First-principles data

Compound  Space group  Method  Remark  Energy relative to the composition-weighted average of ZrN and VN in their Fm-3m forms [meV per atom]
zirconium vanadium nitride (ZrVN2)  No. 123  DFT-r2SCAN  doubtful: two programs disagree under PBEsol  16.46